With r2SCAN+rVV10, we obtain for In$_{3}$BrCl$_{5}$ in Cmmm, orthorhombic a mean energy of the filled chlorine 3p states measured from the valence band edge of -2.90 eV.

Calculations on Li3Nd2HoS6 in C2/m with HSE06 (remark: 4f levels left out) yield a calculated smallest valence-to-conduction band separation at the same k-point of 3.19 eV.

With r2SCAN, we obtain for KSc$_{2}$F$_{7}$ in Cmmm, orthorhombic a splitting of the top two valence bands of 0.00 eV.

Calculations on CsAtF$_{2}$ in R$\bar{3}$m, rhombohedral with r2SCAN+SOC yield a magnitude of the valence-band spin splitting of 0.00 meV, a valence-band spin-splitting coefficient α of 0.00 eV Å, a conduction-band spin splitting of 0.00 meV and a spin-splitting coefficient α$_{CB}$ of 0.00 eV Å.

With r2SCAN+rVV10 shifted to the HSE06 gap, we obtain for NH$_{4}$Cl·NH$_{3}$ in Pca2$_{1}$, orthorhombic an a-axis refractive index at 589 nm of 1.44, a refractive index along the b axis at 589 nm of 1.45 and a RI at 589 nm (along c) of 1.45.

With r2SCAN, we obtain for CaRhZnSi$_{2}$ in I$\bar{4}$m2, tetragonal a lightness (L*) of 68, an a* value of 6, a b* (CIELAB color) of -2 and a C* (CIELAB color) of 6.

With r2SCAN+U+rVV10, we obtain for NiFeBr$_{6}$ in C2/m, monoclinic a volume of 27.0 Å^3/atom.

Calculations on Zn$_{4}$ZrTiO$_{8}$ in C2/m, monoclinic with r2SCAN shifted to the HSE06 gap yield a photon energy hν at the 1 per micron onset of direct absorption of 4.07 eV, a calculated optical absorption onset relative to E$_{g}$ of 0.53 eV, a photon energy hν at the 10 per micron onset of direct absorption of 4.51 eV, an α at 589 nm (direct transitions only) of 0.00 per μm and a limiting efficiency of a 0.5-micrometre-thick solar cell based on the direct absorption spectrum of 0.0 %.

With r2SCAN, we obtain for Hf$_{2}$Ni$_{2}$Rh$_{4}$B in I4/mmm, tetragonal a reflectance trough wavelength of 400 nm and a minimum reflectance of the dip of 51 %.

With r2SCAN+rVV10, we obtain for La$_{4}$CBiTe in Cmcm, orthorhombic a principal EFG component V$_{zz}$ at the Te site of 5.07 ×10²¹ V/m² and a tellurium electric field gradient (EFG) asymmetry parameter of 0.57.

Calculations on Cs3Cu2MnBr8 in P-3m1 with r2SCAN+U+rVV10 yield a D(E$_{F}$) of 0.39 per eV per atom.

Calculations on La2Sc2Si2O in I4/mmm with r2SCAN yield a saturation magnetization of 0.13 T and an electron spin polarisation at ε$_{F}$ of 38 %.